compound  symmetry  system  functional  remark  result
monoclinic SrAg2SiSe2S2  C2, #5  -  r2SCAN + SOC  The undoped crystal's own electrons and holes change the coefficient by 10 μV/K or more up to 10¹⁸ per cm³ at 900 K, and the second set's often at heavier doping and lower temperature too. Those values hang on the gap, and on giving electrons and holes the same relaxation time. r2SCAN usually makes a gap too narrow. HSE06 gives these bands a gap of 1.35 eV  Seebeck coefficient along the most conductive principal axis at 600 K without doping -210 μV/K; Seebeck coefficient along the most conductive principal axis at 900 K without doping -140 μV/K; 600 K undoped thermopower along the axis of second-highest σ -78 μV/K; 900 K undoped thermopower along the axis of second-highest σ -39 μV/K; intrinsic S at T = 600 K along the principal axis with the smallest σ -210 μV/K; intrinsic S at T = 900 K along the principal axis with the smallest σ -142 μV/K
rhombohedral AlGeSe  R-3m, #166  evaluated at temperature T = 300 K  r2SCAN+rVV10  -  heat-carrier mean free path (median) 120 nm; median group velocity vg of the heat carriers 2.4 km s⁻¹; median relaxation time of heat-carrying phonons 43 ps
KAsO2  Pbcm  at 300 K  r²SCAN  -  κL along a in a single 100 nm grain 0.55 W/(m·K); intragrain lattice thermal conductivity along b for a grain size of 100 nm 1.2 W/(m·K); single-grain lattice thermal conductivity κl (c axis, 100 nm grain) 4.5 W/(m·K)
orthorhombic indium chromium selenide InCrSe3  Pnma, #62  evaluated at temperature T = 300 K  r2SCAN+rVV10  -  κL along a in a single 100 nm grain 1.3 W/(m·K); intragrain lattice thermal conductivity along b for a grain size of 100 nm 7.0 W/(m·K); single-grain lattice thermal conductivity κl (c axis, 100 nm grain) 1.4 W/(m·K)